antipolar Pbca Hf₀.₅Zr₀.₅O₂ (010) slab in vacuum (4 cation layers), indexed on a 10.0 × 5.2 × 5.1 Å cell, Hf and Zr in alternate planes, bare by LDA on r2SCAN+rVV10 geometries (remark: not checked against measurements; it may have no barrier to the lower form; only metastable) -> surface energy (mean of both faces) 1.9 J/m², energy relative to the bulk monoclinic (P21/c) phase 767.7 meV per cation, magnitude of the difference between its faces' vacuum levels 0.00 eV
vacuum-separated ZrO₂ (101) slab containing 5 cation planes and constructed from the nonpolar orthorhombic structure (space group Pbcn), indexed on a 5.0 × 5.6 × 5.2 Å cell, bare by one-shot HSE06 on r2SCAN+rVV10 orbitals and geometries (remark: not checked against measurements; the Pbcn crystal isn't quite a minimum; it may have no barrier to the lower form; only metastable) -> surface energy (mean of both faces) 1.5 J/m²